First-principles data

Compound & Symmetry & Functional & Mean atomic volume [Å³ per atom] \\
\hline
LaAuSe & P4/nmm & PET-MAD-S 1.6 (machine-learned potential) & 28 \\